DFT results

Compound & Case & Functional & Si–O interatomic distance (2 closest O neighbours) [angstrom] & Si–O bond-stretching stiffness for each of the 2 O atoms closest to Si [eV/Å²] & d(Si–O) for the 3rd–4th nearest O atoms [angstrom] & Si–O bond-stretching force constant k (3rd–4th closest O atoms) [eV/Å²] \\
\hline
cubic In$_{2}$O$_{3}$ & silicon in an interstitial position ($\mathrm{Si_{i}}$), charge state +4 & DFT (r2SCAN) & 1.61 & 27.1 & 1.65 & 22.1 \\